crystal	symmetry	system	method	remark	result
the gas-phase reaction Ag(allyl) → Ag + allyl	-	-	a collision-limit estimate on ωB97M-V//PBE0-D3(BJ)	not checked against measurements	log₁₀ of the upper-bound high-pressure-limit rate coefficient in s⁻¹ at 200 °C 1.9; log₁₀ of the upper-bound high-pressure-limit rate coefficient in s⁻¹ at 300 °C 4.3; log₁₀ of the upper-bound high-pressure-limit rate coefficient in s⁻¹ at 400 °C 5.9
a-In–Ga–Zn–O with cation ratio In:Ga:Zn = 4:2:3	-	O atom (bonded to 3 In and 1 Zn at 2.12 to 2.26 Å), quenched, defect-free, sample ID 4	LAK on r2SCAN geometries	such values missed their lab check; a learned potential made the glass	¹⁷O C_Q -3.26 MHz
Be-Ge co-doped wurtzite AlN with 25% Be and 25% Ge on the cation sites	-	no applied stress, one SQS realization with cell contents Al24Be12Ge12N48	r2SCAN+rVV10	-	mean Bader charge on Al atoms 2.50 e; mean Bader charge on Be atoms 1.73 e; mean Bader charge on Ge atoms 2.07 e; mean Bader charge on N atoms -2.20 e
Cu	Fm-3m	free-standing 3.1 nm thick (111) film, 15 atomic layers, 300 K, current along [1-21]	PBEsol on rescaled r2SCAN geometries	not checked against measurements	conductance per unit width in the ballistic limit 43.6 G₀/nm; conductance per unit cross-section in the ballistic limit 1.10 ×10¹⁵ S/m²; ratio of ballistic conductance per cross-sectional area to that of the bulk 0.963; σ/σ_bulk (same constant τ) 0.935
a-In–Ga–Zn–O with cation ratio In:Ga:Zn = 2:1:3	-	O atom (bonded to 1 In, 1 Ga and 2 Zn; 3.83 Å from the defect) at an O vacancy holding one H (charge -1; as H on metal; the missing O was bonded to 2 In, 1 Ga and 1 Zn; nearest metals In at 2.1 Å, Zn at 2.1 Å, Ga at 2.1 Å, In at 2.2 Å and Zn at 3.3 Å)	LAK on r2SCAN geometries	such values missed their lab check; a learned potential made the glass; metals trap two of the electrons, and in HSE06 such forms are almost never as stable as charge +1; includes a lasting rearrangement of the glass	¹⁷O C_Q 3.36 MHz
amorphous Ta2O5 film surface with an areal OH density of 4.7/nm²	-	reaction O-H* + HfCpCl3 → O-Hf(C5H5)Cl2* + HCl (HfCpCl3 = trichloro(cyclopentadienyl)hafnium), 1.27 nm² supercell	ωB97M-V//r2SCAN+rVV10	r2SCAN+rVV10 missed its lab check on barriers; includes a surface proton's move; one patch of a glass that a learned potential made; other bonds change too; the slab has a lower form	barrier height measured from the adsorbed state 1.06 eV
beta-Si3N4	-	vacancy–magnesium defect pair (V_N–Mg_Si), N site in a shell of 3 Si, mean radius 1.73 Å, charge states 0 and -1 with net moments of 1 μB and 0 μB respectively	r2SCAN	one charge is never the lowest (negative U); this method missed its lab check	acceptor level (0/−) above Ev 0.42 eV; acceptor level (0/−) below Ec 4.56 eV
otherwise H-covered Si(001)-2×1	-	reaction F* + H* → HF(g) (recombinative desorption) at neighbouring atoms of two dimers in one row (Ge-F and Ge-H), 2.36 nm² cell	r2SCAN+rVV10	a state with two lone dangling bonds may have a lower, spin-polarized form	zero-point energy correction to the reaction energy to the separated products -0.01 eV